Crystal  Space group  System  Method  Remark  Result
Hf5Ge3  P63/mcm  -  hybrid DFT (HSE06)  -  DOS within ~0.4 eV of E_F 0.369 states/eV per atom
NbTaCAs  P-6m2  -  DFT (r2SCAN)  -  DOS within ~0.4 eV of E_F 0.322 states/eV per atom
Pd9ZrY2  P4/mmm  In replacing Pd (In_{Pd}) (site 4 of 4), 1 in 18  DFT (r2SCAN)  -  DOS within ~0.4 eV of E_F 0.186 states/eV per atom
Sn3Mg6Sr2  P31m  neutral Sn on the Sr site (Sn_{Sr}), 33-atom cell  DFT (r2SCAN)  -  DOS within ~0.4 eV of E_F 0.312 states/eV per atom
ZnTi4N2  Cmcm  neutral vacant Ti site (Va_{Ti}) (4-fold site), 42-atom cell  DFT (LDA)  -  DOS within ~0.4 eV of E_F 0.551 states/eV per atom
MnFe2Co4Pd2  P3m1  Ni substituting for Pd (site 2 of 2), 25% Ni  MS-PBEl  -  DOS within ~0.4 eV of E_F 0.792 states/eV per atom; spin polarization around the Fermi energy -54.69 %; net magnetic moment of the simulation cell (spin only) 34.99 μB; highest spin moment of any atom 3.433 μB
1T-chromium disulfide  -  -  rev-vdW-DF2  -  DOS within ~0.4 eV of E_F 0.859 states/eV per atom
Sc2CoSi2  P4/mbm  -  r²SCAN+rVV10  -  DOS within ~0.4 eV of E_F 0.654 states/eV per atom
Sc2N  R-3m  neutral vacant N site (Va_{N}) (site 2 of 2), 24-atom cell  DFT-PBEsol  -  DOS within ~0.4 eV of E_F 0.928 states/eV per atom
Ni3PtY2Si4  P-4m2  -  HISS  -  DOS within ~0.4 eV of E_F 0.343 states/eV per atom
IrTaSr  P4/nmm  neutral vacant Ir site (Va_{Ir}), 24-atom cell  DFT (r2SCAN)  -  DOS within ~0.4 eV of E_F 0.740 states/eV per atom
Ti5Se8  C2/m  S substituting for Se (site 3 of 3), 1 in 16  hybrid DFT (HSE06)  doubtful: the k-mesh, or the interpolation on it, may be too coarse  DOS within ~0.4 eV of E_F 0.399 states/eV per atom